| Crystal | Case | Theory | Remark | Result |
|---|---|---|---|---|
| reaction Mo(acac)* → Mo(CH3C(O)CHC(CH2)O)* + H* on Mo(111) | acac: acetylacetonate | rev-vdW-DF2 | this method missed its lab check | activation barrier relative to the adsorbed reactant 0.46 eV |
| CCO(ads) → C2(ads) + O(ads) on the Ru(10-11) surface | - | r2SCAN+rVV10//rev-vdW-DF2 | the same calculation in rev-vdW-DF2 missed its lab check | activation barrier relative to the adsorbed reactant 1.46 eV |
| surface decomposition of SiI2OCH(CH3)2* to SiIOCH(CH3)2* + I* on the Si termination of TiSi2(111) in the C54 phase | - | rev-vdW-DF2 | this method missed its lab check | activation barrier relative to the adsorbed reactant 0.15 eV |
| the reaction BH3* → BH2* + H* on Cu(111) | - | r2SCAN+rVV10//rev-vdW-DF2 | the same calculation in rev-vdW-DF2 missed its lab check | activation barrier relative to the adsorbed reactant 0.66 eV; transition-state energy relative to the gas-phase reactant -1.12 eV |
| RhCl(PF3)2* → Rh(PF3)2* + Cl* on Rh(111) precovered with 6.4 CH3/nm² | surface cell area 1.57 nm² | r2SCAN+rVV10//rev-vdW-DF2 | the same calculation in rev-vdW-DF2 missed its lab check on clean surfaces' barriers; the saddle has no imaginary mode on a rigid slab; the slab's lower magnetic state isn't used | activation barrier relative to the adsorbed reactant 0.32 eV; transition-state energy relative to the gas-phase reactant -2.77 eV; ΔETS relative to the clean surface (gas-phase reference for both) 0.89 eV |
| reaction Sc(N(CH3)2)2* → Sc(N(CH3)2)* + N(CH3)2* on Al/Sc-terminated Al3Sc(111) | - | r2SCAN+rVV10//rev-vdW-DF2 | the same calculation in rev-vdW-DF2 missed its lab check | activation barrier relative to the adsorbed reactant 1.17 eV |
| the reaction SiH3F* → SiH2F* + H* on Mo/Si-terminated tetragonal MoSi2(110) | - | rev-vdW-DF2 | this method missed its lab check; it probably has a faster way to split | activation barrier relative to the adsorbed reactant 0.03 eV; transition-state energy relative to the gas-phase reactant -1.32 eV |
| dissociation step Al(CH3CH(CH2)CH3)3Cl(ad) → Al(CH3CH(CH2)CH3)3(ad) + Cl(ad) on the Al/Rh-terminated RhAl(110) slab | - | optB88-vdW//rev-vdW-DF2 | the same calculation in rev-vdW-DF2 missed its lab check; the barrier may be too low, as DFT didn't follow the whole path | activation barrier relative to the adsorbed reactant 0.39 eV |
| elementary step Ir(PF3)* + * → Ir* + PF3* on Ir(111) | - | optB88-vdW//rev-vdW-DF2 | the same calculation in rev-vdW-DF2 missed its lab check | activation barrier relative to the adsorbed reactant 0.57 eV |
| the reaction CH2NH2* → CHNH2* + H* on Mo/N-terminated β-Mo2N(001) | - | r2SCAN+rVV10//rev-vdW-DF2 | the same calculation in rev-vdW-DF2 missed its lab check; the program warned about an electronic state | activation barrier relative to the adsorbed reactant 0.76 eV |
| SiH2F2(ads) → SiHF2(ads) + H(ads) on the W(110) surface | - | r2SCAN+rVV10//rev-vdW-DF2 | the same calculation in rev-vdW-DF2 missed its lab check; it probably has a faster way to split | activation barrier relative to the adsorbed reactant 0.04 eV; transition-state energy relative to the gas-phase reactant -2.68 eV |
| the reaction AlH2(CH3)* → AlH2* + CH3* on Al-terminated θ-CuAl2(001) | - | RPBE//rev-vdW-DF2 | - | activation barrier relative to the adsorbed reactant 0.70 eV; transition-state energy relative to the gas-phase reactant -0.81 eV |
| the reaction SiClN(CH3)2* → SiN(CH3)2* + Cl* on Si-terminated TaSi2(10-12) | - | rev-vdW-DF2 | this method missed its lab check | activation barrier relative to the adsorbed reactant 0.69 eV |
| SiClI3* → SiClI2* + I* on Si-terminated TiSi(210) (b < c < a) | - | rev-vdW-DF2 | this method missed its lab check; an adsorbate has partly split; it probably has a faster way to split | activation barrier relative to the adsorbed reactant 0.13 eV |
| CH3N(ads) → CH2N(ads) + H(ads) on Si-terminated RhSi(011) (MnP type, axes b < a < c) | - | rev-vdW-DF2 | this method missed its lab check | activation barrier relative to the adsorbed reactant 0.41 eV |
| the reaction Al(CH3CH(CH2)CH3)(Cp)* → Al(CH3CH(CH2)CH3)* + (Cp)* on Al-terminated Al3Ti(110) | - | rev-vdW-DF2 | this method missed its lab check; the saddle has no imaginary mode on a rigid slab | activation barrier relative to the adsorbed reactant 0.22 eV |